DFT results

When a surface Al atom (bonded to 3 O, and to Cl of the adsorbate; 0.3 Å above the adsorbate-free surface's top heavy atom) beside intact adsorbed MoOCl4 on Al2O3(0001) (α phase, clean surface) (coverage 0.73 per nm²) is calculated with HSE06 ΔSCF on r2SCAN+rVV10 geometries (remark: its lab check passed, but had no case like this; partly dissociated, with a bond stretched by over 18%; a bond of the surface opens), the ΔEB(Al 2p3/2) relative to the substrate line is 0.15 eV.